DFT results

transfer of one hydrogen atom from SiH₄* to the surface, leaving SiH₃*, on NiSi(111) (Ni/Si-terminated, 8.6 preadsorbed CO/nm²), surface cell area 1.16 nm² by harmonic transition-state theory on rev-vdW-DF2 (remark: this method missed its lab check on clean surfaces' barriers; the surface itself rearranges; the layer rearranges into a higher form than its reference, and a lower one may exist; the barrier may be too low, as DFT didn't follow the whole path) => decadic logarithm of the forward rate coefficient in s⁻¹ at 200 °C -0.8, decadic logarithm of the forward rate coefficient in s⁻¹ at 300 °C 1.3, decadic logarithm of the forward rate coefficient in s⁻¹ at 400 °C 2.8, log10 of the reverse rate coefficient in s⁻¹ per surface site at 300 °C, for unit coverages of the reacting species -1.5, log₁₀ of the reaction probability per gas-surface collision at 300 °C, without blocking by the layer -10.8
reaction AlH₂F* → AlH₂* + F* on Al-terminated D023-ZrAl₃(110) by RPBE//rev-vdW-DF2 (remark: this method puts whole depositions too far uphill) => reaction energy E_rxn, non-interacting separate adsorbates 0.23 eV
CH₃/Ir(211) with 8.2 CH₃ nm⁻² preadsorbed, surface cell area 1.09 nm² by r2SCAN+rVV10//rev-vdW-DF2 (remark: the same calculation in rev-vdW-DF2 missed its lab check on clean surfaces) => adsorption energy, with more negative values meaning stronger binding -1.38 eV, ΔE_ads relative to the clean surface (positive = weaker adsorption) 1.35 eV
a-GaZnO (Ga:Zn = 2:1), O atom (bonded to 2 Ga and 1 Zn; 3.22 Å from the defect) at interstitial H (charge -1; as a hydroxyl; nearest metals Ga at 2.5 Å, Zn at 2.5 Å, Ga at 2.5 Å, Ga at 2.7 Å and Ga at 2.8 Å) by LAK on r2SCAN geometries (remark: such values missed their lab check; a learned potential made the glass; metals trap two of the electrons) => ¹⁷O QCC (C_Q) 5.09 MHz
an α-In2Se3-type monolayer of GaInSe2Te (Se-Ga-Te-In-Se from the bottom), the polar form is the one with its fourfold metal below, in the reversed form with its fourfold metal above, on the polar form's lattice by r2SCAN+rVV10 (remark: not checked against measurements) => V(top vacuum) − V(bottom vacuum) 1.022 V
zinc-blende Si₀.₅Ge₀.₅, point defect Ta_Si, an ordered alloy, charge -1, spin 1, about Td symmetry, nucleus: Si with 4 Ge at 2.39 to 2.40 Å, 7.87 Å from the atom with the most spin, mean of 12 alike by hybrid DFT (HSE06) => atomic spin population (Voronoi partitioning) 0.001 electrons
amorphous HfO₂ surface with OH at an areal density of 6.7 nm⁻², Si atom (bonded to 2 Cl, and to O of the surface) of intact adsorbed SiCl2, areal coverage of 0.84 per square nanometer by PBEsol ΔSCF on r2SCAN+rVV10 geometries (remark: its lab check passed, but had no case like this; one small patch, and a learned potential made the glass; a bond of the surface opens) => Si 2p3/2 core-level binding energy (CLBE, from the surface's pre-adsorption vacuum level, aligned to one measured peak) 105.30 eV
SiH(CH₃)₂-OSiH₃ (cluster model of a silylated oxide or low-k film) undergoing Si-O bond cleavage by H₃PO₄ in water, 3 additional explicit water molecules, 1 M etchant, direct pathway without adduct formation by ωB97M-V/C-PCM//B3LYP-D4 (remark: this method missed its lab check; the change with temperature is unreliable) => base-10 logarithm of the per-bond Eyring rate in s⁻¹ at 80 °C and an etchant concentration of 1 mol L⁻¹ -2.7, base-10 logarithm of the per-bond Eyring rate in s⁻¹ at 160 °C and an etchant concentration of 1 mol L⁻¹ -1.5